{"formula": "USc2Ti2Pt5", "sg": "Cmcm", "xc": "DFT-r2SCAN", "ΔHf [eV atom⁻¹]": -1.08}
{"formula": "Cs6Cu3Cl10", "sg": "Fmmm", "xc": "r2SCAN+rVV10", "calculated minimum vertical gap between the valence and conduction bands [eV]": 0.48}
{"formula": "Hf5Si3", "sg": "P6_3/mcm", "xc": "DFT-r2SCAN", "shear modulus [GPa]": 94.9, "Young's modulus (Y) [GPa]": 234}
{"formula": "NaFeF4", "sg": "P-1", "xc": "DFT-PBE", "net magnetic moment μ [Bohr magnetons per atom]": 0.28}
{"formula": "LaLuO3", "sg": "R-3", "xc": "DFT-r2SCAN", "atomic volume [A^3/atom]": 15.5}
{"formula": "MnFeCl4", "sg": "P-42_1m", "xc": "r2SCAN+U", "atomic volume [A^3/atom]": 22.2}
{"formula": "ZnAlHfN3", "sg": "R3m", "xc": "DFT-r2SCAN", "net magnetic moment μ [Bohr magnetons per atom]": 0.00}
{"formula": "BaCu2SiP3", "sg": "Ama2", "case": "no spin", "xc": "DFT-r2SCAN", "calculated energy gap [eV]": 0.00}
{"formula": "ScTiRe", "sg": "I4mm", "xc": "DFT-r2SCAN", "net magnetic moment μ [Bohr magnetons per atom]": 0.00}
{"formula": "K3Fe5O10", "sg": "Cm", "xc": "DFT-r2SCAN", "atomic volume [A^3/atom]": 13.1}
{"formula": "LuAlO3", "sg": "Imma", "xc": "DFT-r2SCAN", "net magnetic moment μ [Bohr magnetons per atom]": 0.00}
{"formula": "VOBr2", "sg": "Imm2", "case": "double counting: following, kelvin: 600", "xc": "PBEsol+DMFT at 600 K", "magnetic-ion share of the DOS at whichever edge of that gap has the smaller share [%]": 77}
{"formula": "Hg2IBr3", "sg": "R-3", "xc": "r2SCAN+rVV10", "atomic volume [A^3/atom]": 35.6}
{"formula": "HgSb2O6", "sg": "P-31m", "xc": "DFT-HSE06", "calculated minimum vertical gap between the valence and conduction bands [eV]": 2.97}
{"formula": "BaPbBr4", "sg": "Pmn2_1", "xc": "DFT-HSE06", "calculated energy gap [eV]": 3.97}
{"formula": "LaCuZnP2", "sg": "P2_1/c", "xc": "DFT-PBE", "net magnetic moment μ [Bohr magnetons per atom]": 0.00}